Calculated properties

Sc3O (space group R-3c) was studied in HISS, where its density of states within about 0.4 eV of the Fermi energy equals 0.715 states/eV per atom. BaAu2SnS4 (space group I222) was studied in DFT-PBEsol, where its directionally averaged hole effective mass (harmonic mean) equals 0.477 m₀, its polycrystalline shear modulus in the Voigt-Reuss-Hill approximation equals 10.44 GPa, its VRH-averaged elastic modulus E equals 28.27 GPa, its Poisson's ratio (Voigt–Reuss–Hill average) equals 0.355 and its longitudinal wave speed cL in a polycrystal equals 2.700 km s⁻¹.